trigonal TaV$_{2}$S$_{5}$Se (space group P3m1) by rVV10 → bulk modulus K 50 GPa
orthorhombic Mg$_{4}$BeSe$_{2}$Te$_{3}$ (space group Imm2) by HSEsol → bulk modulus K 47 GPa
monoclinic Sc$_{3}$BrCl$_{2}$I$_{6}$ (space group Cm) by rVV10 → bulk modulus K 10 GPa
MgRhGa (space group P-62m) by PET-MAD-S 1.6 (machine-learned potential) → bulk modulus K 109 GPa
3C-SiC (space group F$\bar{4}$3m) by AFQMC → bulk modulus K 227 GPa; vs measured: bulk modulus 210 GPa (cubic, 293 K, polycrystal average from single-crystal data)
orthorhombic SnPb$_{3}$SSe$_{3}$ (space group Pmm2) by DFT (PBEsol) → bulk modulus K 51 GPa
orthorhombic Sc$_{3}$IrGaAl$_{2}$Ge$_{2}$ (space group Amm2) by PET-OMat-S (machine-learned potential) → bulk modulus K 102 GPa
InTe-II by DFT (PBEsol) → bulk modulus K 49 GPa; vs measured: bulk modulus 69.7 GPa (6-coordinate)
rhombohedral Na$_{4}$BaP$_{2}$ (space group R$\bar{3}$m) by PET-MAD-S 1.6 (machine-learned potential) → bulk modulus K 31 GPa
cubic PbTaO$_{3}$ (space group Pm$\bar{3}$m) by vdW-DF3-opt1 → bulk modulus K 203 GPa
cubic MnZn$_{4}$ (space group Im$\bar{3}$m) by DFT (PBEsol) (remark: not the ground state) → bulk modulus K 62 GPa
TiGeO4 (space group Cmmm) by r2SCAN meta-GGA → bulk modulus K 240 GPa
Li2GeSSe2 (space group Cmc21) by PET-OMat-S (machine-learned potential) → bulk modulus K 30 GPa
trigonal BaSrGa$_{4}$O$_{8}$ (space group P$\bar{3}$1m) by DFT (PBEsol) → bulk modulus K 99 GPa
BaWF6 (space group P312) by DFT (PBEsol) → bulk modulus K 23 GPa
tetragonal GaNbO$_{4}$ (space group I$\bar{4}$) by DFT (PBEsol) (remark: doubtful) → bulk modulus K 58 GPa
rhombohedral Sr$_{2}$TlInBr$_{6}$ (space group R3) by MACE-MPA-0 (machine-learned potential) → bulk modulus K 16 GPa
monoclinic InWN$_{3}$ (space group P2$_{1}$/m) by PET-MAD-S 1.6 (machine-learned potential) → bulk modulus K 92 GPa
monoclinic Cd$_{2}$HgZnS$_{4}$ (space group Cm) by DFT (PBEsol) → bulk modulus K 64 GPa
rhombohedral PdPt$_{2}$Pb$_{2}$ (space group R$\bar{3}$m) by PET-OMat-S (machine-learned potential) → bulk modulus K 99 GPa
tetragonal WPtAu (space group I4mm) by MACE-MPA-0 (machine-learned potential) → bulk modulus K 208 GPa
Y2RuSi (space group P4/mmm) by MACE-MPA-0 (machine-learned potential) → bulk modulus K 90 GPa
Mg5Se3Te2 (space group Imm2) by PET-OMAD-S (machine-learned potential) → bulk modulus K 40 GPa
MgPtPdSi (space group Pmmm) by DFT (PBEsol) → bulk modulus K 165 GPa
rhombohedral SrAu$_{2}$Sn (space group R$\bar{3}$m) by SevenNet-0 (machine-learned potential) → bulk modulus K 54 GPa
tetragonal ScPd$_{2}$Cu (space group P4/mmm) by PET-OMAD-S (machine-learned potential) → bulk modulus K 143 GPa
Ta5Nb3Pt4 (space group I4mm) by PET-OMat-S (machine-learned potential) → bulk modulus K 201 GPa
orthorhombic Cu$_{3}$MoN$_{4}$ (space group Pmn2$_{1}$) by DFT (PBEsol) → bulk modulus K 156 GPa
monoclinic Sc$_{2}$InGa$_{2}$N$_{5}$ (space group C2/m) by PET-MAD-S 1.6 (machine-learned potential) → bulk modulus K 207 GPa
tetragonal V$_{2}$W (space group I4/mmm) by PET-OMat-S (machine-learned potential) → bulk modulus K 206 GPa
tetragonal CaNb$_{2}$Pt$_{2}$ (space group I4/mmm) by DFT (PBEsol) → bulk modulus K 130 GPa
BaPdInGa (space group R3m) by PET-MAD-S 1.6 (machine-learned potential) → bulk modulus K 53 GPa